First-principles data

crystal & symmetry & method & result \\
\hline
Rb$_{3}$B$_{12}$H$_{12}$Br & R-3m & r2SCAN & avg. Bader charge (Rb) 0.88 e; avg. Bader charge (B) 0.50 e; avg. Bader charge (H) -0.65 e; avg. Bader charge (Br) -0.83 e \\
calcium lanthanum copper germanide CaLaCu$_{2}$Ge$_{4}$ & Amm2 & r2SCAN & avg. Bader charge (Ca) 1.42 e; avg. Bader charge (La) 1.50 e; avg. Bader charge (Cu) -0.29 e; avg. Bader charge (Ge) -0.58 e \\
SnCrLaCaO$_{6}$ & Pc & r²SCAN+U & avg. Bader charge (Ca) 1.61 e; avg. Bader charge (La) 2.15 e; avg. Bader charge (Cr) 1.89 e; avg. Bader charge (Sn) 2.55 e; avg. Bader charge (O) -1.37 e \\
strontium copper arsenide SrCu$_{3}$As$_{2}$ & C2/m & r2SCAN & avg. Bader charge (Sr) 1.41 e; avg. Bader charge (Cu) 0.13 e; avg. Bader charge (As) -0.90 e \\